1. orthorhombic InGa2AlAs4 (Pmm2, #25), (100) biaxial strain, ε = +2.4%: SevenNet-0 (machine-learned potential) cell volume per atom 25.9 Å³ per atom
2. TaNb3C3 (R3m): hybrid DFT (HSE06) cell volume per atom 12.3 Å³ per atom
3. monoclinic WNi2Pt2 (C2/m, #12): DFT-PBEsol cell volume per atom 13.2 Å³ per atom
4. tetragonal BaZn3Ga (I4mm, #107): HSEsol cell volume per atom 21.7 Å³ per atom
5. monoclinic CdPbSn2Te4 (P2/m, #10): DFT (r2SCAN) cell volume per atom 31.9 Å³ per atom
6. triclinic Ga2Al2TeS3Se2 (P1, #1): DFT-PBEsol cell volume per atom 24.3 Å³ per atom
7. tetragonal MgSnBi2 (I-42d, #122): r2SCAN+rVV10 cell volume per atom 37.1 Å³ per atom
8. TaWMo2C4 (P2/m): HISS+SOC cell volume per atom 10.2 Å³ per atom